Calculated properties

According to MACE-MPA-0 (machine-learned potential), the (010) surface of ordered Ga0.2Al0.8P0.8As0.2 (space group Cm, no. 8) (3.9 Å film) has a specific surface energy of 0.7 J/m².

According to PBEsol+D3(BJ), ordered Zn0.5Cd0.5O (space group P4/mmm, no. 123) has a mean atomic volume of 11 Å³ per atom.

At the PBE level, the (11-20) surface of ordered Ta0.5Nb0.5C (space group P-6m2, no. 187) (7.6 Å film) shows a DOS within ~0.2 eV of E_F of 0.398 states/eV per atom.

According to r²SCAN+SOC, the (11-20) surface of PbSi7 (space group R3m, no. 160) (3.9 Å film) has an E_vac − E_F of 4.5 eV.

According to PBE, a neutral vacancy on the Ba sublattice (V_Ba) (next to 8 Ba, 4 Ge and 3 Si) in ordered BaGe0.5Si0.5 (space group Amm2, no. 38) (28-atom cell) has a DOS within ~0.4 eV of E_F of 0.383 states/eV per atom.

According to PBEsol, the (110) surface of zinc-blende BP (space group F-43m) (6.4 Å film) (remark: doubtful: it includes the strain energy of another functional's geometry) has a specific surface energy of 2.2 J/m².

At the PBEsol level, a (110)-oriented film of TiCo (about 12 Å thick, with Al for the outermost Ti) shows an avg. NN distance r_NN of 2.425 Å, a thickness between the outermost atoms of 10.31 Å and a separation between a replacement atom and the closest atom in the rest of the thin film of 2.551 Å.

At the PBEsol level, a (10-10)-oriented film of La (about 10 Å thick, with Li for the outermost La) shows an E_vac − E_F of 3.2 eV.

According to PBEsol, the (0001) surface of β-MoSi2 (8.8 Å film) has an avg. NN distance r_NN of 2.485 Å, a film thickness measured between the outermost atomic centers of 6.633 Å and a shortest interatomic contact of 2.436 Å.

According to PBEsol, the (001) surface of GaV4S8 (space group F-43m, no. 216) (9.6 Å film) has a DOS within ~0.2 eV of E_F of 0.540 states/eV per atom, an electron spin polarization in an energy window around E_F of 4.77 % and a largest atomic spin magnetic moment of 0.961 μ_B.

According to LDA, a free-standing 2D crystal of GaS (space group P-6m2, no. 187) (1 layer) has an E_vac − E_VBM of 6.3 eV. In experiments on GaS (P63/mmc), the ionisation energy is 6.5 eV.

According to r2SCAN, hexagonal Na3P (space group P63/mmc) (remark: doubtful: it includes the strain energy of another functional's geometry) has a formation energy per atom of -0.5 eV atom⁻¹. In the lab, it shows a formation enthalpy of -32 kcal/mol (Na3As type).

At the MACE-MPA-0 (machine-learned potential) level, a free-standing 2D crystal of Cu2SO (remark: doubtful: the cell and its end members may not have kept one structure) shows an alloy formation energy referenced to the corresponding CuO and CuS sheets of 142.4 meV per atom.

At the LDA level, the (10-10) surface of ZrMo2N3 (space group P6322) (13.0 Å film) shows an E_vac − E_F of 3.5 eV.

At the PBEsol level, the (100) surface of matlockite-type BaFI (space group P4/nmm, no. 129) (6.9 Å film) shows an avg. NN distance r_NN of 2.883 Å, a film thickness measured between the outermost atomic centers of 4.934 Å and a shortest interatomic contact of 2.529 Å.

According to PBE, Ba2SrO3 (space group P-3m1) has a lattice parameter along the a axis of 3.871 Å and a unit-cell edge length c of 9.515 Å.

According to r2SCAN, WRbO3 (space group Pm-3m, no. 221) has a lattice parameter along the a axis of 3.968 Å, a calculated density of 8.434 g/cm³, an avg. NN distance r_NN of 2.148 Å and an average distance from Rb to its 12 nearest neighbors of 2.806 Å.

According to HSE06, a free-standing 2D crystal of SrSbSe3 has an E_vac − E_VBM of 6.5 eV.

At the PBEsol level, the (0001) surface of α-Bi (7.8 Å film) (remark: doubtful) shows a DOS within ~0.2 eV of E_F of 0.119 states/eV per atom.

At the r²SCAN+D3(BJ) level, a free-standing 2D crystal of Sb2S3 (space group Pnma, no. 62) (2 layers) shows a computed lowest direct band-gap energy E_dir of 1.582 eV. As measured, bulk Sb2S3 (Pnma) has a smallest direct gap of 1.72 eV (single crystal, optical absorption).

According to r²SCAN+rVV10, the (010) surface of ordered Sn0.5Ge0.5O2 (space group Cmmm, no. 65) (13.3 Å film) (remark: doubtful: it includes the strain energy of another functional's geometry) has a specific surface energy of 1.5 J/m².

At the LDA level, Sb substituting for Ge (Sb_Ge) in ordered Ge0.5Si0.5O2 (space group Cmmm, no. 65) (1 in 4) (remark: doubtful: it includes the strain energy of another functional's geometry) shows a substitution energy of 3.7 eV.

According to PW91, a neutral O self-interstitial (O_i) in rutile (TiO2) (24-atom cell, O-rich) has a formation energy of 1.9 eV.

According to PET-OMat-S+D3(BJ) (machine-learned potential), MnS2 (space group P-1, no. 2) has a formation energy per atom of -0.7 eV atom⁻¹. In the lab, MnS2 (Pa-3) shows a formation enthalpy of -223.9 kJ/mol (298 K).